Calculations on a nearest-neighbor Si_Hf–Li_i pair in monoclinic HfO2 (charge 0, spin 1/2, about C1 symmetry, nucleus: Hf with 7 O at 2.04 to 2.24 Å, 3.37 Å from the atom with the most spin) with HSE06 hybrid DFT (remark: this charge is never the stable one; the isotropic part lacks core polarization) yield an isotropic ¹⁷⁷Hf hyperfine coupling a of 13.0 MHz and an axial ¹⁷⁷Hf hyperfine coupling b (A∥ = a + 2b) of 0.97 MHz.